We ran PBEsol+DMFT on neutral Mo on the Se site (site 2 of 2) in ordered W0.75Mo0.25SSe0.5Te0.5 (space group No. 156) (supercell size: 36 atoms) and found that its maximum long-time d-shell magnetic moment in the paramagnetic phase is 1.526 μB and its maximum instantaneous local moment of a d shell is 2.220 μB. We ran TPSS on Ba2SH2 (space group No. 164) and found that its directionally averaged hole effective mass (harmonic mean) is 0.713 m0. We ran r²SCAN+SOC on the (001) face of Sn2Lu (space group No. 63) (8.5 Å thick film) and found that its mean density of states in a window of roughly ±0.2 eV centred on E_F is 0.527 states/eV per atom. When a Br-on-Te substitution in NiHf6Te2 (space group No. 157) (1 out of 6) is calculated with DFT (PBEsol), the mean density of states in a window of roughly ±0.4 eV centred on E_F is 0.682 states/eV per atom.